Calculated properties

crystal & symmetry & functional & Au 5d orbital occupancy per atom & barycentre of the filled part of the Au 5d band referenced to the Fermi energy [eV] \\
\hline
Au4LaY & P4/mmm & r2SCAN meta-GGA & 9.6 & -4.77 \\